Computed values

Ca3 I3 P1 (I4132), neutral phosphorus monovacancy, vs. pure elements, 28 atoms/cell / rVV10 (remark: doubtful: it includes the strain energy of another functional's geometry) / formation energy E_f: 4.5 eV
Ge1 Mg1 N2 (P3m1), neutral germanium-on-magnesium antisite defect, biaxial ε∥ = +1.6%, (0001) plane in the ordered lattice's basis, cell size 36 atoms, μi at pure-element values / MACE-MPA-0 (machine-learned potential) / formation energy E_f: 1.0 eV
epsilon-Ti2N (P42/mnm), (001) surface, 7.5 Å film / LDA / computed electronic band gap: 0.0 eV
FeCoNi (C2/m), (100) surface, 5.9 Å film / LDA / work function φ: 5.4 eV